First-principles data

| crystal | space group | case | functional | remark | E_form [eV] |
|---|---|---|---|---|---|
| tetragonal MnPd₁₂Au₃ | P4/mmm | neutral Pd antisite on the Au site (site 1 of 2), 32-atom supercell, referenced to the pure elements | r2SCAN+rVV10 | doubtful: it includes the strain energy of another functional's geometry | 0.33 |
| CaRuBi2O8 | P2/m | neutral Ca-on-Bi antisite, 24-atom cell, from the pure elements | DFT-LDA | doubtful: it includes the strain energy of another functional's geometry | -2.93 |
| monoclinic Ag₅SnSe₆ | C2/m | neutral Se antisite on the Ag site (site 2 of 3), 36-atom supercell, referenced to the pure elements | GGA-PBEsol | - | 0.25 |
| monoclinic AgBiW₂O₈ | C2/m | neutral interstitial O, 24-atom supercell, referenced to the pure elements | r2SCAN meta-GGA | - | 1.35 |
| trigonal ordered Ta₀.₅Nb₀.₅N | P3̄m1 | neutral interstitial N, 36-atom supercell, referenced to the pure elements | rSCAN | doubtful: it includes the strain energy of another functional's geometry | 3.09 |
| Mg2OS | Pmmn | neutral S interstitial, 32-atom cell, from the pure elements | LAK | doubtful: it includes the strain energy of another functional's geometry | 2.70 |
| tetragonal K₂AgCuF₆ | I4/mmm | neutral F monovacancy, 30-atom supercell, referenced to the pure elements | GGA-PBEsol | - | 2.58 |
| monoclinic AgSAsO | P2₁ | neutral As antisite on the S site (site 1 of 2), 32-atom supercell, referenced to the pure elements | PET-OMAD-S (machine-learned potential) | - | 1.39 |
| Mg3Sc4Rh | P4/mmm | neutral Sc vacancy (13-fold site), 32-atom cell, from the pure elements | r2SCAN meta-GGA | - | 1.99 |
| monoclinic Pd₃Ni₂ | C2/c | neutral Ni antisite on the Pd site (next to 6 Ni and 6 Pd), Pd-rich limit, 30-atom supercell | r2SCAN meta-GGA | - | 0.04 |
| monoclinic La₄BiAs₂Te | P2/m | neutral Bi monovacancy, 32-atom supercell, referenced to the pure elements | BEEF-vdW | doubtful: it includes the strain energy of another functional's geometry | 2.77 |
| trigonal ordered Si₀.₅Ge₀.₂₅Sn₀.₂₅ | P3̄m1 | neutral Si antisite on the Sn site, 32-atom supercell, referenced to the pure elements | PET-OMat-S (machine-learned potential) | - | -0.14 |
| monoclinic ordered CsNa₁.₅Li₀.₅As | Pm | neutral Li monovacancy, 32-atom supercell, referenced to the pure elements | PET-OMat-S+D3(BJ) (machine-learned potential) | - | 0.86 |
| tetragonal ordered SrPd₂Ga₁.₅Al₀.₅ | P4̄m2 | neutral Pd antisite on the Ga site (4-fold site), 40-atom supercell, referenced to the pure elements | r2SCAN+SOC | - | 0.41 |
| tetragonal CaY₈ | I4/mmm | neutral interstitial N atom, Y-rich limit, 27-atom supercell | GGA-PBEsol | - | -3.23 |
| tetragonal Ni₃Zn | I4/mmm | neutral Ni monovacancy (site 3 of 3), Ni-rich limit, 32-atom supercell | r2SCAN meta-GGA | - | 1.40 |
| hexagonal LaHfGe₃ | P6₃/mmc | neutral La monovacancy, 30-atom supercell, referenced to the pure elements | GGA-PBEsol | - | 5.08 |
| tetragonal Ti₂FeRh₅B₂ | P4/mbm | neutral B monovacancy, 40-atom supercell, referenced to the pure elements | PET-OMat-S (machine-learned potential) | - | 0.86 |
| rhombohedral Ca₂Pd₃Ag | R3̄m | neutral Ag monovacancy, 24-atom supercell, referenced to the pure elements | vdW-DF3-opt2 | doubtful: it includes the strain energy of another functional's geometry | 1.44 |
| rhombohedral Al₇As₆Sb | R3m | neutral As monovacancy (site 6 of 6), 42-atom supercell, referenced to the pure elements | r2SCAN+D4 | doubtful: it includes the strain energy of another functional's geometry | 4.36 |
| PtCu2Al | P4/mmm | neutral Cu-on-Pt antisite, 32-atom cell, from the pure elements | r2SCAN meta-GGA | - | 1.43 |
| rhombohedral Hf₂CSn | R3̄m | neutral Hf monovacancy, 28-atom supercell, referenced to the pure elements | PET-OMat-S (machine-learned potential) | - | 3.46 |
| monoclinic Hf₄Ta₂Al₃C₃ | C2/c | neutral Hf monovacancy (site 1 of 2), 24-atom supercell, referenced to the pure elements | PET-OMat-S (machine-learned potential) | - | 4.62 |
| hexagonal Zr₆Al₂P | P6̄2m | neutral Zr monovacancy (11-fold site), 27-atom supercell, referenced to the pure elements | r2SCAN meta-GGA | - | 3.23 |
| monoclinic Cs₂BaSn₂Te₄ | C2/m | neutral interstitial H atom, 27-atom supercell, referenced to the pure elements | MACE-MPA-0 (machine-learned potential) | - | 0.46 |
| orthorhombic SrAl₂Se₂Te₂ | Cccm | neutral Sr monovacancy, 28-atom supercell, referenced to the pure elements | r2SCAN meta-GGA | - | 6.67 |
| tetragonal KMnCl₃ | I4/mcm | neutral K monovacancy, 30-atom supercell, referenced to the pure elements | SevenNet-0 (machine-learned potential) | - | 3.41 |
| tetragonal Tl₂HgSiSe₄ | I4̄2m | neutral Hg monovacancy, 32-atom supercell, referenced to the pure elements | BEEF-vdW | doubtful: it includes the strain energy of another functional's geometry | 1.55 |
| Ni6GaAl5 | Cmmm | neutral Ga-on-Ni antisite (next to 6 Al and 2 Ga), 36-atom cell, from the pure elements | optPBE-vdW | doubtful: it includes the strain energy of another functional's geometry | 2.13 |
| orthorhombic Ti₃AsN | Cmcm | neutral N antisite on the As site, 30-atom supercell, referenced to the pure elements | r2SCAN meta-GGA | - | 1.09 |
| Ca2Cu3Ga | P63/mmc | neutral Ca vacancy, 36-atom cell, from the pure elements | MACE-MPA-0 (machine-learned potential) | - | 0.88 |
| rhombohedral InGa₆P₇ | R3m | neutral Ga monovacancy (site 6 of 6), 42-atom supercell, referenced to the pure elements | SCAN+rVV10 | doubtful: it includes the strain energy of another functional's geometry | 4.58 |